Simulation summary

Q: What does RPBE give for a neutral Li vacancy in NaLiNb2O6 in R3 (40-atom cell)?
A: The total spin moment m_s of the cell is 0.956 μB and the highest spin moment of any atom is 0.077 μB.

Task: estimate the LDA result for a neutral vacancy on the F sublattice (V_F) in B1 rubidium fluoride (32-atom cell).
Answer: total spin moment m_s of the cell 0.926 μB and highest spin moment of any atom 0.015 μB

Task: estimate the PBE result for a neutral vacancy on the Ga sublattice (V_Ga) in GaIn3As4 in P-43m (32-atom cell) (remark: doubtful).
Answer: total spin moment m_s of the cell 0.272 μB and highest spin moment of any atom 0.013 μB

Q: What does WC give for F substituting for O (F_O) (next to 2 Ta and 1 Y) in Ta2ScYO8 in P2 (12.5% F)?
A: The total spin moment m_s of the cell is 0.929 μB and the highest spin moment of any atom is 0.279 μB.

Q: What does PBE+D3(BJ) give for a neutral vacancy on the I sublattice (V_I) (site 2 of 4) in SnPb2Br2I4 in P3m1 (36-atom cell)?
A: The total spin moment m_s of the cell is 1.001 μB and the highest spin moment of any atom is 0.110 μB.

Task: estimate the HSE06 result for a neutral interstitial C atom (C_i) in stannite-type CFTSe (32-atom cell) (remark: doubtful).
Answer: total spin moment m_s of the cell 0.662 μB

Q: What does vdW-DF-cx give for Cu substituting for Cd (Cu_Cd) in CdMg4O5 in I4/m (1 in 4)?
A: The total spin moment m_s of the cell is 1 μB and the highest spin moment of any atom is 0.543 μB.

Task: estimate the vdW-DF-cx result for a neutral Y antisite on the K site (Y_K) in YKOS in Pmm2 (32-atom cell).
Answer: total spin moment m_s of the cell 0.000 μB and highest spin moment of any atom 0.000 μB

Q: What does revPBE give for S substituting for Cl in rock-salt KCl in Fm-3m (1 in 16)?
A: The total spin moment m_s of the cell is 1 μB and the highest spin moment of any atom is 0.941 μB.

Q: What does LAK give for Hg substituting for B (Hg_B) in w-boron nitride (1 in 18)?
A: The total spin moment m_s of the cell is 1 μB and the highest spin moment of any atom is 0.167 μB.

Q: What does PBE+D3(BJ) give for Al substituting for Si (Al_Si) in willemite-II silicon nitride in I-43d (1 in 12)?
A: The total spin moment m_s of the cell is 1 μB and the highest spin moment of any atom is 0.102 μB.

Task: estimate the PBE result for a neutral vacancy on the Cr sublattice (V_Cr) in perovskite strontium chromite (40-atom cell).
Answer: total spin moment m_s of the cell 0.702 μB and highest spin moment of any atom 1.475 μB

Task: estimate the LDA result for Te substituting for Br (Te_Br) in demicheleite-(Br) (bismuth sulfobromide) in Pnma (25% Te) (remark: doubtful: the moment doesn't fit the electron count, so bands are partly filled on this k-mesh).
Answer: total spin moment m_s of the cell 0.841 μB and highest spin moment of any atom 0.361 μB

Task: estimate the rSCAN result for a neutral Al vacancy (site 1 of 2) in Ga2AlP3 in P3m1 (36-atom cell).
Answer: total spin moment m_s of the cell 1.016 μB and highest spin moment of any atom 0.212 μB

Q: What does PBE+D3(BJ) give for a neutral vacancy on the Sb sublattice (V_Sb) (site 6 of 6) in Sb6SeTe8 in P1 (30-atom cell) (remark: doubtful: the moment doesn't fit the electron count, so bands are partly filled on this k-mesh)?
A: The total spin moment m_s of the cell is 0.613 μB and the highest spin moment of any atom is 0.155 μB.

Q: What does PBE+U give for a neutral interstitial H atom (H_i) in cubic strontium titanate (40-atom cell)?
A: The total spin moment m_s of the cell is 1 μB and the highest spin moment of any atom is 0.319 μB.